First-principles data

monoclinic Hf₃Zn₂Ga₁₀Al (space group C2) by r2SCAN+rVV10 (remark: with most of the surface rearranged) → elongation ratio of the Wulff shape 1.03, degree of flatness of the equilibrium particle shape 1.09, surface area fraction of the dominant form on the equilibrium crystal shape 20 %, Wulff-averaged surface energy 1.23 J m⁻², ΔE_f (5 nm particle) -0.128 eV per atom, particle sphericity from the Wulff construction 0.93
orthorhombic Ba₂Pt₃ (space group Cmce) by r2SCAN → elongation ratio of the Wulff shape 1, degree of flatness of the equilibrium particle shape 1.38, surface area fraction of the dominant form on the equilibrium crystal shape 20 %, Wulff-averaged surface energy 0.79 J m⁻², ΔE_f (5 nm particle) -0.745 eV per atom, particle sphericity from the Wulff construction 0.95
orthorhombic MoCrB₂ (space group Amm2) by r2SCAN → elongation ratio of the Wulff shape 1.03, degree of flatness of the equilibrium particle shape 1.02, Wulff-averaged surface energy 2.92 J m⁻², ΔE_f (5 nm particle) -0.217 eV per atom, particle sphericity from the Wulff construction 0.93
orthorhombic Ba₂AgO₃ (space group Immm) by r2SCAN → elongation ratio of the Wulff shape 1.03, degree of flatness of the equilibrium particle shape 1.064, surface area fraction of the dominant form on the equilibrium crystal shape 54 %, Wulff-averaged surface energy 0.55 J m⁻², ΔE_f (5 nm particle) -1.954 eV per atom, particle sphericity from the Wulff construction 0.84
orthorhombic Hg₂CdSe₃ (space group Imm2) by r2SCAN+rVV10 → elongation ratio of the Wulff shape 1.01, degree of flatness of the equilibrium particle shape 1.14, surface area fraction of the dominant form on the equilibrium crystal shape 43 %, Wulff-averaged surface energy 0.35 J m⁻², ΔE_f (5 nm particle) -0.310 eV per atom, particle sphericity from the Wulff construction 0.93
tetragonal Sc₅Bi₄Se (space group I4/mmm) by r2SCAN+rVV10 → elongation ratio of the Wulff shape 1, degree of flatness of the equilibrium particle shape 1, surface area fraction of the dominant form on the equilibrium crystal shape 67 %, Wulff-averaged surface energy 0.585 J m⁻², ΔE_f (5 nm particle) -0.886 eV per atom, particle sphericity from the Wulff construction 0.81
orthorhombic VRhP (space group Pnma) by r2SCAN → elongation ratio of the Wulff shape 1.03, degree of flatness of the equilibrium particle shape 1.04, surface area fraction of the dominant form on the equilibrium crystal shape 44 %, Wulff-averaged surface energy 1.907 J m⁻², ΔE_f (5 nm particle) -0.707 eV per atom, particle sphericity from the Wulff construction 0.93
cubic Pt₇Ge (space group Fm3̄m) by r2SCAN (remark: with most of the surface rearranged) → elongation ratio of the Wulff shape 1, degree of flatness of the equilibrium particle shape 1, Wulff-averaged surface energy 1.57 J m⁻², ΔE_f (5 nm particle) 0.061 eV per atom, particle sphericity from the Wulff construction 0.97
Zr5As2Te4 (space group R-3m) by r2SCAN+D4 → elongation ratio of the Wulff shape 1, degree of flatness of the equilibrium particle shape 5.84, surface area fraction of the dominant form on the equilibrium crystal shape 75 %, Wulff-averaged surface energy 0.32 J m⁻², ΔE_f (5 nm particle) -1.060 eV per atom, particle sphericity from the Wulff construction 0.57
stannite Cu₂CdGeSe₄ (space group I4̄2m) by r2SCAN+rVV10 → elongation ratio of the Wulff shape 1, degree of flatness of the equilibrium particle shape 1.35, Wulff-averaged surface energy 0.57 J m⁻², ΔE_f (5 nm particle) -0.296 eV per atom, particle sphericity from the Wulff construction 0.94, A({001})/A_total from the Wulff construction 19.4 %
Ni2Be (space group I4/mmm) by r2SCAN → elongation ratio of the Wulff shape 1, degree of flatness of the equilibrium particle shape 1.03, Wulff-averaged surface energy 2.51 J m⁻², ΔE_f (5 nm particle) -0.092 eV per atom, particle sphericity from the Wulff construction 0.94
hexagonal Zr₃Al₃C₅ (space group P6₃/mmc) by r2SCAN → elongation ratio of the Wulff shape 1, degree of flatness of the equilibrium particle shape 1.121, surface area fraction of the dominant form on the equilibrium crystal shape 54 %, Wulff-averaged surface energy 2.10 J m⁻², ΔE_f (5 nm particle) -0.470 eV per atom
La4IrSe3 (space group Cmmm) by r2SCAN+rVV10 → elongation ratio of the Wulff shape 1.02, degree of flatness of the equilibrium particle shape 1.012, surface area fraction of the dominant form on the equilibrium crystal shape 63 %, Wulff-averaged surface energy 0.78 J m⁻², ΔE_f (5 nm particle) -1.685 eV per atom, particle sphericity from the Wulff construction 0.84
Ti3Al7 (space group C2/m) by r2SCAN → elongation ratio of the Wulff shape 1.06, degree of flatness of the equilibrium particle shape 1.01, surface area fraction of the dominant form on the equilibrium crystal shape 41.1 %, Wulff-averaged surface energy 1.58 J m⁻², ΔE_f (5 nm particle) -0.240 eV per atom, particle sphericity from the Wulff construction 0.90
NaCl-type YBi by r2SCAN+rVV10 → elongation ratio of the Wulff shape 1, degree of flatness of the equilibrium particle shape 1, surface area fraction of the dominant form on the equilibrium crystal shape 100 %, Wulff-averaged surface energy 0.688 J m⁻², ΔE_f (5 nm particle) -0.941 eV per atom, particle sphericity from the Wulff construction 0.81
rhombohedral MgIn₂N₂ (space group R3̄m) by r2SCAN → elongation ratio of the Wulff shape 1.38, degree of flatness of the equilibrium particle shape 1, surface area fraction of the dominant form on the equilibrium crystal shape 97 %, Wulff-averaged surface energy 0.92 J m⁻², ΔE_f (5 nm particle) -0.224 eV per atom, particle sphericity from the Wulff construction 0.80
rhombohedral La₃BiO₆ (space group R3̄) by r2SCAN → elongation ratio of the Wulff shape 1, degree of flatness of the equilibrium particle shape 1.138, Wulff-averaged surface energy 0.73 J m⁻², ΔE_f (5 nm particle) -2.948 eV per atom, particle sphericity from the Wulff construction 0.94
monoclinic ZrTi₅N₄ (space group C2/m) by r2SCAN → elongation ratio of the Wulff shape 1.01, degree of flatness of the equilibrium particle shape 1.023, surface area fraction of the dominant form on the equilibrium crystal shape 65 %, Wulff-averaged surface energy 1.70 J m⁻², ΔE_f (5 nm particle) -1.400 eV per atom, particle sphericity from the Wulff construction 0.81
cubic Ba₂Sr₂Au₃ (space group I2₁3) by r2SCAN+rVV10 → elongation ratio of the Wulff shape 1, degree of flatness of the equilibrium particle shape 1, Wulff-averaged surface energy 0.615 J m⁻², ΔE_f (5 nm particle) -0.507 eV per atom, particle sphericity from the Wulff construction 0.98
LaMg2Sb2 (space group P-3m1) by r2SCAN+rVV10 → elongation ratio of the Wulff shape 1, degree of flatness of the equilibrium particle shape 1.049, surface area fraction of the dominant form on the equilibrium crystal shape 33 %, Wulff-averaged surface energy 0.68 J m⁻², ΔE_f (5 nm particle) -0.699 eV per atom, particle sphericity from the Wulff construction 0.94
monoclinic La₄Mg₇Ge₆ (space group C2/m) by r2SCAN → elongation ratio of the Wulff shape 1.03, degree of flatness of the equilibrium particle shape 1.098, surface area fraction of the dominant form on the equilibrium crystal shape 14 %, Wulff-averaged surface energy 0.92 J m⁻², ΔE_f (5 nm particle) -0.491 eV per atom, particle sphericity from the Wulff construction 0.94
BeCdGe2P4 (space group I-4) by r2SCAN+rVV10 → elongation ratio of the Wulff shape 1.2, degree of flatness of the equilibrium particle shape 1, Wulff-averaged surface energy 0.99 J m⁻², ΔE_f (5 nm particle) -0.053 eV per atom, particle sphericity from the Wulff construction 0.945
Sc3Ga5 (space group Pnma) by r2SCAN+rVV10 → elongation ratio of the Wulff shape 1.03, degree of flatness of the equilibrium particle shape 1.03, surface area fraction of the dominant form on the equilibrium crystal shape 23 %, Wulff-averaged surface energy 1.499 J m⁻², ΔE_f (5 nm particle) -0.464 eV per atom, particle sphericity from the Wulff construction 0.96
tetragonal Pb₄ZrTi₃O₁₂ (space group I4mm) by r2SCAN → elongation ratio of the Wulff shape 1, surface area fraction of the dominant form on the equilibrium crystal shape 37 %, Wulff-averaged surface energy 0.80 J m⁻², ΔE_f (5 nm particle) -2.483 eV per atom